Simulation summary

SiHCl$_3$(a) → SiCl$_3$(a) + H(a) on the Mo(111) facet; harmonic transition-state theory on RPBE//rev-vdW-DF2 (remark: it probably has a faster way to split; the saddle is mainly another motion than the bond's breaking; further bonds break past the saddle; the reactant is unbound in this method, so this means little); log10 of the forward rate constant in s⁻¹ (200 °C) 12.2; log10 of the forward rate constant in s⁻¹ (300 °C) 12.3; log10 of the forward rate constant in s⁻¹ (400 °C) 12.3
wurtzite Al$_{0.67}$Sc$_{0.33}$N (0001) film sandwiched between short-circuited MoO$_2$-terminated SrMoO$_3$(001) electrodes, 8 cation planes thick, ordered alloy with zigzag chains of the rarer cation, cubic perovskite SrMoO3 strained to fit the film, single domain, polarity named as it started, planes counted from the interface that the polarization points away from; r²SCAN+rVV10 (remark: not checked against measurements; the film didn't stay uniform, so its phase and any polarization are only the starting ones; an electrode reconstructed; an interface reacted); out-of-plane polar cation-anion offset in cation plane 1 0.63 Å; out-of-plane polar cation-anion offset in cation plane 2 0.46 Å; out-of-plane polar cation-anion offset in cation plane 3 0.45 Å; out-of-plane polar cation-anion offset in cation plane 4 0.44 Å; out-of-plane polar cation-anion offset in cation plane 5 0.45 Å; out-of-plane polar cation-anion offset in cation plane 6 0.45 Å
wurtzite gallium nitride (space group P6$_3$mc), Ga vacancy adjacent to interstitial H, q = -1, point group C1, approximately Cs; r²SCAN; bond length H-N (at the defect) 1.030 Å; distance H···N (to the nearest acceptor that the defect's H faces) 2.506 Å; net spin moment 1 μB
zinc blende Al$_{0.83}$Sc$_{0.17}$N doped with 16.7% Gd on the cation sites, stress-free, Al$_{32}$Sc$_8$Gd$_8$N$_{48}$ SQS supercell, one configuration; LDA (remark: not checked against measurements); lattice constant a 4.566 Å
non-crystalline In–Ga–Zn oxide with [In]:[Ga]:[Zn] = 2:1:1, O atom (bonded to 4 In; 2.96 Å from the defect) at interstitial H (charge -1; as a hydroxyl; nearest metals Ga at 2.4 Å, In at 2.7 Å, In at 2.7 Å, In at 2.8 Å and In at 2.8 Å); r²SCAN (remark: such values missed their lab check; a learned potential made the glass; metals trap two of the electrons, and in HSE06 such forms are almost never as stable as charge +1); quadrupole coupling C_Q of ¹⁷O 2.11 MHz; field-gradient asymmetry η 0.79
am-InGaZnO$_4$, Ga atom (bonded to 4 O; 3.99 Å from the defect) at an O vacancy (charge +2; the missing O was bonded to 2 In and 1 Ga; nearest metals In at 2.3 Å, Ga at 2.9 Å, In at 3.0 Å, Ga at 3.7 Å and Ga at 3.8 Å); r²SCAN (remark: not checked against measurements; a learned potential made the glass; without the cell's charged background, about 0.2 eV higher per unit of positive charge; with the core hole its sign may differ); initial-state Ga 1s binding-energy shift (relative to its element's mean in the defect-free film) -0.21 eV; initial-state Ga 1s binding-energy shift (relative to the same atom without the defect) 0.26 eV
aminated m-HfO$_2$(001) with 3.8 bridging NH$_2$/nm² and 3.8 bridging OH/nm², Hf atom (in C6H18HfN3; bonded to 3 N, and to N and 2 O of the surface) of the adsorbed product of the step N-H* + Hf(NMe2)4 → N-Hf(NMe2)3* + HNMe2, surface coverage 0.95 nm⁻²; PBEsol ΔSCF on r²SCAN+rVV10 geometries (remark: its lab check passed, but had no case like this; the surface is metastable, as it has a lower form; its calibration, in a metal, may not carry over; the product may have lower forms; less sure for a transition metal in a compound); core-level Hf 4f7/2 binding energy (from the vacuum level of the adsorbate-free surface, calibrated to one measured line) 19.52 eV
gas-phase reaction AlH2(Me-amd) → AlH2(CH3) + CH3NCNCH3, Me-amd: N,N'-dimethylacetamidinate; transition-state theory on CCSD(T)//PBE0-D3(BJ) with Lindemann falloff (remark: the same calculation in ωB97M-V missed its lab check on main-group rates; the saddle lies below the separated products; a bond opens before this saddle, over an unknown barrier); log10 of an upper bound on the rate constant in s⁻¹ (300 °C, in 100 Pa of N2) -9.9